First-principles data

PBE run on In4PAs3 (Cmm2), +2.4% biaxial strain in the (100) plane finished: lattice constant a = 8.547 Å, b-axis lattice constant = 17.75 Å, c-axis lattice parameter = 6.273 Å, theoretical density = 4.991 g cm⁻³, mean nearest-neighbor separation = 2.653 Å, min. As–1NN distance = 2.681 Å
PBEsol run on Bi2O3 (P-4b2) finished: ΔE relative to P21/c = 259.3 meV per atom
PET-OMAD-S+D3(BJ) (machine-learned potential) run on HgZnSeTe (R3m), +1% uniaxial strain along [11-20] finished: minimum optical phonon frequency ω_min at the Γ point (imaginary modes negative) = 24.76 1/cm
PBEsol run on BaNa2S2 (barium sodium sulfide) (P-3m1, #164) finished: minimum optical phonon frequency ω_min at the Γ point (imaginary modes negative) = 104.3 1/cm, direction-averaged optical dielectric constant = 4.175, directionally averaged long-wavelength refractive index = 2.043, extraordinary minus ordinary refractive index = -0.057
PET-OMat-S (machine-learned potential) run on Hf3P2S3 (P-62m, #189) finished: minimum optical phonon frequency ω_min at the Γ point (imaginary modes negative) = 64.33 1/cm
MACE-MPA-0 (machine-learned potential) run on TaWCo3Cu intermetallic (R3m, #160), +1% biaxial strain in the (0001) plane, other dimensions held finished: E(ε) − E(0) = 4.217 meV per atom, average in-plane stress (tensile positive) = 5.141 GPa
PBEsol run on Nb2Se3S, sheet finished: DOS near EF (about ±0.2 eV) = 0.806 states/eV per atom, mean in-plane stiffness (2D Young's modulus) = 86.36 N/m
PET-MAD-S 1.6+D3(BJ) (machine-learned potential) run on AlBNSb (P-6m2) finished: minimum optical phonon frequency ω_min at the Γ point (imaginary modes negative) = -143.2 1/cm